Simulation summary

Compound, Space group, Case, Method, Remark, Result
Al3Sc, "Pm-3m, #221", "L1_2 structure, at 4 GPa hydrostatic pressure, shear on (111) along [11-2], other stresses relaxed, stress and strain measured from the pressurized state", DFT (r2SCAN), -, strain enthalpy ΔH at shear strain γ = 19.8% 117.5 meV atom⁻¹; strain enthalpy ΔH at shear strain γ = 21% 127.9 meV atom⁻¹; strain enthalpy ΔH at shear strain γ = 22.8% 142.2 meV atom⁻¹; strain enthalpy ΔH at shear strain γ = 24.5% 155.9 meV atom⁻¹
ZnO, "P63mc, #186", "wurtzite phase, tensile loading in the [2-1-10] direction under 8 GPa constant confining pressure, remaining stresses relaxed, stress and strain measured from the hydrostatically compressed state", DFT (r2SCAN), -, enthalpy change ΔH at a tensile strain of 13.1% 48.2 meV atom⁻¹; enthalpy change ΔH at a tensile strain of 13.8% 52.0 meV atom⁻¹; enthalpy change ΔH at a tensile strain of 15% 59.6 meV atom⁻¹; enthalpy change ΔH at a tensile strain of 17.5% 72.8 meV atom⁻¹
RuSi, "Pm-3m, #221", "[001] shear on (110) at fixed hydrostatic p = 4 GPa, other σij relaxed, σ and ε taken with respect to the unsheared state at p", DFT (r2SCAN), past the first instability in r2SCAN, strain enthalpy ΔH at shear strain γ = 14% 72.9 meV atom⁻¹; strain enthalpy ΔH at shear strain γ = 17.5% 112.7 meV atom⁻¹; strain enthalpy ΔH at shear strain γ = 21% 157.2 meV atom⁻¹; strain enthalpy ΔH at shear strain γ = 24.5% 203.7 meV atom⁻¹; strain enthalpy ΔH at shear strain γ = 28% 250.9 meV atom⁻¹; strain enthalpy ΔH at shear strain γ = 31.5% 297.8 meV atom⁻¹
WC, P-6m2, "WC-type structure, under a constant hydrostatic pressure of 4 GPa, in tension along [0001], other stresses relaxed, stress and strain counted from the hydrostatic state", DFT (r2SCAN), past the first instability in r2SCAN, enthalpy change ΔH at a tensile strain of 15% 520.8 meV atom⁻¹; enthalpy change ΔH at a tensile strain of 17.5% 675.0 meV atom⁻¹; enthalpy change ΔH at a tensile strain of 20% 838.7 meV atom⁻¹; enthalpy change ΔH at a tensile strain of 22.5% 1007.7 meV atom⁻¹; enthalpy change ΔH at a tensile strain of 25% 1179.0 meV atom⁻¹; enthalpy change ΔH at a tensile strain of 27.5% 1350.3 meV atom⁻¹